LiSrCuI4 (space group Pnma) by r2SCAN+rVV10 => density 4.33 g/cm³, cohesive energy 3.14 eV/atom